First-principles data

1. TiGe2SiO8 [Pmmn, orthorhombic]: MACE-MPA-0 (machine-learned potential) G_VRH 139.0 GPa, E_VRH 344.2 GPa, highest Γ-point phonon frequency of the simulation cell 833.7 cm⁻¹, VRH Poisson's ratio 0.238, polycrystalline longitudinal elastic wave velocity vl 8.910 km/s, speed of sound (shear waves, polycrystal) 5.225 km/s
2. Al9Sr4Ba [R-3m, rhombohedral]: PET-MAD-S 1.6 (machine-learned potential) formation energy from the elements -0.31 eV atom⁻¹
3. SnGeS2Se2 [Pm, monoclinic], 2D sheet, 2-layer stack: PBE+D3(BJ) mean NN distance 2.525 Å, z_max − z_min of the atomic positions 8.905 Å, average spacing between adjacent layers 5.870 Å
4. bismuth indate(100) [Pnma, orthorhombic], 6.1 Å thick film: DFT-PBE EA 3.77 eV
5. wurtzite gallium phosphide(10-10) [P63mc, hexagonal], 16.8 Å thick film: DFT-PBE EA 3.81 eV [observed: GaP (F-43m): electron affinity 4 eV (300 K)]
6. α-cristobalite silica, neutral point defect He_i, silicon-rich, 24 atoms/cell: DFT-PBEsol energy of formation 0.21 eV
7. AlGa3As4 [Pmm2, orthorhombic], point defect Zn_Ga (site 2 of 2), substitution level 1/12: DFT (LDA) substitutional energy 0.69 eV
8. wurtzite mercury sulfide, neutral point defect Ar_i, sulfur-rich, 36 atoms/cell: PET-OMAD-S (machine-learned potential) energy of formation 2.25 eV